{"formula": "Sr₂Rh₃PdSn₄", "sg": "P-4m2, #115", "xc": "DFT-r2SCAN", "permittivity at 633 nm (ε1)": -7.4, "permittivity at 633 nm (ε2)": 11}
{"formula": "In₈Sn", "sg": "I4/mmm, #139", "xc": "DFT-r2SCAN", "permittivity at 633 nm (ε1)": -40, "permittivity at 633 nm (ε2)": 18}
{"formula": "SrMgSn₂", "sg": "P4/mmm, #123", "xc": "DFT-r2SCAN", "permittivity at 633 nm (ε1)": -13, "permittivity at 633 nm (ε2)": 12}
{"formula": "YMg2ZrAu4", "sg": "P4/mmm", "xc": "DFT-r2SCAN", "permittivity at 633 nm (ε1)": -4.6, "permittivity at 633 nm (ε2)": 9.2}
{"formula": "CaAg₅In₂", "sg": "Immm, #71", "xc": "DFT-r2SCAN", "permittivity at 633 nm (ε1)": -17, "permittivity at 633 nm (ε2)": 9.4}
{"formula": "CaLa2As3", "sg": "P-3m1", "xc": "r²SCAN+rVV10", "permittivity at 633 nm (ε1)": 3.3, "permittivity at 633 nm (ε2)": 5.6}
{"formula": "CuAu₃", "sg": "Pm-3m, #221", "xc": "DFT-r2SCAN", "permittivity at 633 nm (ε1)": -9.4, "permittivity at 633 nm (ε2)": 5.5}
{"formula": "Ba₃Ga₂GeSi", "sg": "Imm2, #44", "xc": "DFT-r2SCAN", "permittivity at 633 nm (ε1)": 7.9, "permittivity at 633 nm (ε2)": 15}
{"formula": "CaIrZnGa", "sg": "Amm2, #38", "xc": "DFT-r2SCAN", "permittivity at 633 nm (ε1)": -12, "permittivity at 633 nm (ε2)": 19}
{"formula": "BaMg₃Ag₂", "sg": "C2/m, #12", "xc": "DFT-r2SCAN", "permittivity at 633 nm (ε1)": -13, "permittivity at 633 nm (ε2)": 9.4}
{"formula": "Mn₂BiTe", "sg": "P-6m2, #187", "xc": "DFT-r2SCAN", "permittivity at 633 nm (ε1)": 11, "permittivity at 633 nm (ε2)": 26}
{"formula": "TbAl2", "sg": "Fd-3m", "xc": "DFT-r2SCAN", "permittivity at 633 nm (ε1)": 4.4, "permittivity at 633 nm (ε2)": 37}